When an O atom (bonded to 2 In and 3 Zn; to 2 In and 2 Zn without the defect; 2.53 Å from the defect) at interstitial H (charge -1; as H on metal; nearest metals Zn at 1.6 Å, Zn at 1.9 Å, In at 2.2 Å, Zn at 3.0 Å and In at 3.4 Å) in a-In-Zn-O (cation ratio In:Zn = 1:2) is calculated with LAK on r2SCAN geometries (remark: such values missed their lab check; a learned potential made the glass; usually not the lowest form at this charge), the ¹⁷O quadrupole coupling constant (C_Q) is 1.63 MHz.

When an O atom (bonded to 2 In and 1 Ga at 1.81 to 2.17 Å) (the higher in coupling of 2 such) in amorphous In-Ga oxide (In:Ga = 1:1) (defect-free, quenched sample 7) is calculated with r²SCAN (remark: such values missed their lab check; a learned potential made the glass), the ¹⁷O quadrupole coupling constant (C_Q) is 5.42 MHz and the EFG asymmetry parameter η is 0.60.

When an O atom (bonded to 1 In and 2 Ga at 1.86 to 2.15 Å) (the lower in coupling of 2 such) in a-In-Ga-O (cation ratio In:Ga = 2:1) (quenched structure 4, no defects) is calculated with r²SCAN (remark: such values missed their lab check; a learned potential made the glass), the ¹⁷O quadrupole coupling constant (C_Q) is 5.87 MHz and the EFG asymmetry parameter η is 0.32.

When an O atom (bonded to 3 In; 3.76 Å from the defect) at an O vacancy with one H 2.6 Å away (charge -1; as H on metal; the missing O was bonded to 3 In and 1 Zn; the metals nearest to the vacant site are Ga at 1.7 Å, In at 1.7 Å, In at 2.5 Å, In at 2.9 Å and Zn at 3.2 Å) in a-In–Ga–Zn–O with cation ratio In:Ga:Zn = 4:1:1 is calculated with LAK on r2SCAN geometries (remark: such values missed their lab check; a learned potential made the glass; metals trap two of the electrons, and in HSE06 such forms are almost never as stable as charge +1), the ¹⁷O quadrupole coupling constant (C_Q) is 5.46 MHz.

We ran r²SCAN on an O atom (bonded to 2 In, 1 Ga and 1 Zn; 2.89 Å from the defect) at an O vacancy holding one H (charge -1; as H on metal; the missing O was bonded to 3 In and 1 Zn; nearest metals In at 1.8 Å, In at 2.1 Å, Zn at 2.2 Å, In at 2.3 Å and Ga at 3.2 Å) in a-In–Ga–Zn–O with cation ratio In:Ga:Zn = 2:1:1 (remark: such values missed their lab check; a learned potential made the glass; it may ionize in a larger cell; metals trap two of the electrons, and in HSE06 such forms are almost never as stable as charge +1) and found that its ¹⁷O quadrupole coupling constant (C_Q) is 2.95 MHz and its EFG asymmetry parameter η is 0.88.

We ran HSE06 on r2SCAN geometries on an O atom (bonded to 3 Ga; 2.82 Å from the defect) at interstitial H (charge +1; as a hydroxyl; nearest metals Ga at 2.4 Å, Ga at 2.5 Å, Ga at 2.8 Å, Ga at 3.0 Å and Ga at 3.1 Å) in amorphous Ga2O3 (remark: such values missed their lab check; a learned potential made the glass; includes a lasting rearrangement of the glass) and found that its ¹⁷O quadrupole coupling constant (C_Q) is 5.29 MHz.

When an O atom (bonded to 2 Ga and 1 Zn; to 2 Ga and 2 Zn without the defect; 1.88 Å from the defect) at an O vacancy holding two H (charge +2; as one H on metal and a hydroxyl; the missing O was bonded to 3 Ga; nearest metals Ga at 1.8 Å, Ga at 2.0 Å, Ga at 2.2 Å, Ga at 3.1 Å and Zn at 3.6 Å) in amorphous Ga-Zn oxide (Ga:Zn = 5:1) is calculated with r²SCAN (remark: such values missed their lab check; a learned potential made the glass), the ¹⁷O quadrupole coupling constant (C_Q) is 5.65 MHz and the EFG asymmetry parameter η is 0.34.

When an O atom (bonded to 3 In; 2.56 Å from the defect) at interstitial H (charge -1; as H on metal; nearest metals In at 1.8 Å, In at 1.9 Å, Ga at 2.8 Å, In at 3.1 Å and In at 3.4 Å) in a-In-Ga-O (cation ratio In:Ga = 3:1) is calculated with r²SCAN (remark: such values missed their lab check; a learned potential made the glass; usually not the lowest form at this charge), the ¹⁷O quadrupole coupling constant (C_Q) is 3.16 MHz and the EFG asymmetry parameter η is 0.89.